| formula | symmetry | case | method | remark | electron work function [eV] |
|---|---|---|---|---|---|
| BaAu$_3$Bi$_3$ | P6$_3$/m | (0001) surface, film 12.0 angstroms in thickness | MVS | - | 3.6 |
| Sc$_3$Zn$_2$Ga | P-3m1 | (11-20) surface, film 7.0 angstroms in thickness | HSE12s | - | 4.0 |
| Fe$_2$Ir$_5$Ni$_2$ | C2/m | (110) surface, film 10.6 angstroms in thickness | OFR2 | not the ground state | 4.9 |
| Ta$_3$V$_2$C$_5$ | I4/mmm | (110) surface, film 4.3 angstroms in thickness | DFT (PBEsol) | - | 3.6 |
| TaO$_2$ (tantalum(IV) oxide) | I4$_1$/a | (110) surface, film 10.2 angstroms in thickness | DFT (r2SCAN) | - | 3.5 |
| Ba$_2$Au | Fd-3m | (001) surface, film 9.9 angstroms in thickness | DFT (r2SCAN) | - | 2.4 |
| La2PtSe | P63/mmc | (11-20) surface, 8.2 Å film | vdW-DF2 | - | 3.5 |
| Y$_2$PdAuAl$_4$ | Amm2 | (010) surface, film 8.7 angstroms in thickness | hybrid DFT (HSE06) | - | 4.0 |
| Pt$_4$Ag | C2/m | (110) surface, film 7.8 angstroms in thickness | DFT (PBEsol) | - | 5.4 |
| Au$_6$CuIn$_2$ | P4$_2$/mnm | (001) surface, film 4.0 angstroms in thickness | DFT (PBEsol) | - | 4.2 |
| CaIrGa4 | Pmma | (001) surface, 20.7 Å film | HISS | - | 3.4 |
| Ta3V2Mo3 | Immm | (010) surface, 9.0 Å film | DFT (PBEsol) | - | 4.8 |